Simulation summary

Boltzmann equation in the hybrid HSE06, with Pt's mass set to 106.4 predicts that orthorhombic CuPtO2 in Pmna (temperature: 300, mass of: Pt, mass: 106.4) has a mean frequency-normalised phonon broadening at 300 K from HSE06 Boltzmann transport with one element's atomic mass artificially changed of 0.52 %, a wave-like tunneling fraction of κL at 300 K from the HSE06 Boltzmann transport equation with one element's atomic mass altered of 0.20 %, a 4ph share of the total scattering rate of heat-carrying phonons at 300 K (HSE06 phonon BTE, mass substitution on one element) of 10.6 % and a MFP above which phonons carry half of the heat at 300 K (HSE06 Boltzmann transport, mass of one element altered) of 210.2 nm.